DFT results

AlB2N3 (space group Cmcm, orthorhombic), at 4 GPa / HSE06@PBE / computed smallest direct gap 4.309 eV